Calculated properties

Ga3B2P5 (R3m) by r2SCAN => softest optical mode frequency at q = 0 (negative if unstable) 68.94 1/cm, lattice thermal conductivity at 300 K, averaged over x, y and z 32.91 W m-1 K-1, κ_lat ⊥ c at 300 K 37.04 W m-1 K-1, κ_ph ∥ c at 300 K 24.66 W m-1 K-1, orientation-averaged phonon thermal conductivity at 300 K for isotopically pure material 34.96 W m-1 K-1
Ga2B2P3Sb (R3m), same cell size and shape as Al2B2P3Sb by r2SCAN => softest optical mode frequency at q = 0 (negative if unstable) 73.25 1/cm
yttrium niobium oxide (YNbO4) (Cmmm) by r²SCAN+D3(BJ) => softest optical mode frequency at q = 0 (negative if unstable) -191.3 1/cm, mean electronic dielectric constant ε_∞ 4.819, mean long-wavelength refractive index 2.195
sodium beryllium nitride (NaBeN) (P63/mmc) by MACE-MPA-0 (machine-learned potential) => softest optical mode frequency at q = 0 (negative if unstable) 128.2 1/cm